First-principles data

- C49 HfSi₂, compare: mixture: LDA against the same mixture relaxed again LDA decomposition energy (compound minus competing-phase mixture) -66 meV atom⁻¹
- Zn₃MgTe₄ in I4̄2m, compare: mixture: LDA against the same mixture relaxed again LDA decomposition energy (compound minus competing-phase mixture) 14 meV atom⁻¹
- Hf₅Ga₂N₃ in R3̄m, compare: mixture: LDA against the same mixture relaxed again LDA decomposition energy (compound minus competing-phase mixture) 22 meV atom⁻¹
- ScBC in P6₃/mmc, compare: mixture: LDA against the same mixture relaxed again LDA decomposition energy (compound minus competing-phase mixture) -67 meV atom⁻¹
- hexagonal TaB₂, compare: mixture: LDA against the same mixture relaxed again LDA decomposition energy (compound minus competing-phase mixture) 27 meV atom⁻¹
- Y3Se3S in I4132, compare: mixture: LDA against the same mixture relaxed again LDA decomposition energy (compound minus competing-phase mixture) 26 meV atom⁻¹
- InCdAsS in R3m, compare: mixture: LDA against the same mixture relaxed again LDA decomposition energy (compound minus competing-phase mixture) 22 meV atom⁻¹
- CuZr₂Sb₃ in P4̄m2, compare: mixture: LDA against the same mixture relaxed again LDA decomposition energy (compound minus competing-phase mixture) 68 meV atom⁻¹